Simulation summary

Formula & System & Method & Remark & Result \\
\hline
H in an interstitial site at the interface between CoSi$_2$(110) and the Si(110) substrate & 1.59×10¹⁴ per cm² & r²SCAN & an idealized interface; this method failed its lab check & Schottky barrier height change for electrons relative to the clean interface 0.08 eV \\
monoclinic MoTe$_2$(001) on a cubic CdSe(110) substrate & - & r2SCAN+rVV10 with HSE06 band edges & this method failed a lab check: a barrier's change between two metals on one substrate & electron Schottky barrier 0.20 eV; hole Schottky barrier 1.19 eV \\
C2/m NbSb2(001) on Cc Cu2GeS3(010) & - & r2SCAN+rVV10 with HSE06 band edges & this method failed a lab check: a barrier's change between two metals on one substrate & electron Schottky barrier 0.31 eV; hole Schottky barrier 0.92 eV \\
Fd-3m Ge(110) on I-42d CdSiAs2(110) & - & HSE & not checked against measurements & valence band lineup (Ge measured from CdSiAs$_2$) 0.81 eV; conduction band lineup (Ge measured from CdSiAs$_2$) 0.06 eV \\
IrO2 on diamond(111) & - & r2SCAN with HSE06 band edges & this method failed its lab check & electron Schottky barrier 4.28 eV; hole Schottky barrier 1.02 eV \\
OsO$_2$ contact on SiGe(110) & - & r2SCAN with HSE06 band edges & this method failed its lab check & electron Schottky barrier 0.68 eV; hole Schottky barrier 0.36 eV \\
monoclinic La$_2$Si$_2$O$_7$(001) on a rhombohedral CaSnF$_6$(01$\bar{1}$2) substrate & - & r2SCAN+rVV10 & - & ideal work of separation (W$_{sep}$) 1.18 J/m2; shortest film–substrate distance 1.97 Å; interface dipole -0.62 eV \\
Mo(110) on Al2O3(11−20) (corundum structure) & - & r2SCAN+rVV10 & - & equilibrium interfacial distance d$_0$ 1.65 Å \\
TiN(111)/4H-SiC(0001) interface with P substituted for Si & 3.05×10¹⁴ per cm² & r²SCAN & the reference site may not be converged; a lone dopant may differ; an idealized interface; this method failed its lab check on Si and Ge & impurity segregation energy at the interface with respect to the 4H-SiC bulk -1.10 eV \\
crystalline Hf$_3$W on an a-HfSiO$_4$ substrate, interfacial oxygen 7 nm⁻² & - & r²SCAN & a learned potential made the glass; this method failed its lab check & effective metal work function 3.962 eV \\
ZrSe3 on GaS & - & HSE06 with r2SCAN's spin-orbit shift & - & calculated E$_g$(GaS) 3.297 eV; calculated E$_g$(ZrSe$_3$) 1.222 eV \\
largely disordered Cu$_3$Hf on an a-ZrO$_2$ substrate, interfacial oxygen 4.5 nm⁻² & - & r²SCAN & a learned potential made the glass & separated-electrode WF 4.585 eV \\
ZnSe/In$_{0.4375}$Ga$_{0.5625}$As$_{0.3125}$P$_{0.6875}$ heterostructure, strained to Ge (110) & - & HSE06 + spin-orbit coupling & - & valence band lineup (ZnSe measured from In$_{0.4375}$Ga$_{0.5625}$As$_{0.3125}$P$_{0.6875}$) -0.709 eV; calculated E$_g$(ZnSe) 2.319 eV; calculated E$_g$(In$_{0.4375}$Ga$_{0.5625}$As$_{0.3125}$P$_{0.6875}$) 1.588 eV \\
Fm-3m HfN(100) on P-1 In4Sn3O12(01-1) & - & r2SCAN+rVV10 with HSE06 band edges & this method failed a lab check: a barrier's change between two metals on one substrate & electron Schottky barrier -0.57 eV; hole Schottky barrier 3.35 eV \\
monoclinic Ga$_2$O$_3$(100) covered by cubic TiPtGe(100) & - & r2SCAN+rVV10 with HSE06 band edges & - & valence band lineup (TiPtGe measured from Ga$_2$O$_3$) 3.47 eV; conduction band lineup (TiPtGe measured from Ga$_2$O$_3$) 0.80 eV \\
Pm-3m ScAl3(110) on I-42d CuInS2(110) & - & r2SCAN+rVV10 & - & shortest film–substrate distance 2.46 Å; interface dipole -1.24 eV \\